First-principles data

crystal & symmetry & case & functional & remark & result \\
\hline
Al2Na5 & R-3m & - & optB86b-vdW & - & density of states within about 0.2 eV of the Fermi energy 0.498 states/eV per atom \\
PdTiSi2 & Pmn21 & - & HSE06 & - & density of states within about 0.2 eV of the Fermi energy 0.304 states/eV per atom \\
IrMn2Ge & P4/mmm & - & WC & doubtful: the result may owe much to the strain of another method's geometry & density of states within about 0.2 eV of the Fermi energy 0.699 states/eV per atom; average electron speed at the Fermi level 2.665 10⁵ m/s; DOS spin polarization near EF -23.00 %; maximum spin magnetic moment on a single atom 2.652 μ_B \\
Cu2AgBr4 & I-4 & fixed AgCu2I4 cell & HSE06 & - & density of states within about 0.2 eV of the Fermi energy 1.047 states/eV per atom \\
ZrTiIr6 & P4/mmm & - & PBEsol & - & density of states within about 0.2 eV of the Fermi energy 0.707 states/eV per atom; modulus of rigidity (Hill average) 169.9 GPa; Young's modulus (Voigt–Reuss–Hill average) 431.0 GPa; elastic constant C11 564.9 GPa; elastic constant C12 118.9 GPa; elastic constant C13 240.8 GPa \\
Zr2W2C3 & Imm2 & on the lattice of Ti2W2C3 & LDA & - & density of states within about 0.2 eV of the Fermi energy 0.381 states/eV per atom \\
AlWS4 & Cmmm & - & HSE06 & - & density of states within about 0.2 eV of the Fermi energy 0.437 states/eV per atom \\
Zn2SnHgTe4 & C2/m & - & r²SCAN+SOC & - & density of states within about 0.2 eV of the Fermi energy 0.210 states/eV per atom \\
TaNbPt2 & C2/m & +2.4% biaxial strain in the (001) plane & PBEsol & - & density of states within about 0.2 eV of the Fermi energy 0.846 states/eV per atom; E_strain 26.71 meV/atom; avg. in-plane stress (+ = tension) 10.54 GPa \\
VHf2S2Se4 & P3m1 & - & MS1 & - & density of states within about 0.2 eV of the Fermi energy 0.217 states/eV per atom; DOS spin polarization near EF 69.35 %; maximum spin magnetic moment on a single atom 1.484 μ_B \\
Cu2Nb2Sr & I4/mmm & fixed SrNb2Ir2 cell & vdW-DF3-opt2 & - & density of states within about 0.2 eV of the Fermi energy 1.637 states/eV per atom \\
AlGa2BSb4 & P3m1 & +1% (0001) biaxial strain & r²SCAN+SOC & - & density of states within about 0.2 eV of the Fermi energy 0.034 states/eV per atom; E_strain 2.203 meV/atom; avg. in-plane stress (+ = tension) 1.309 GPa \\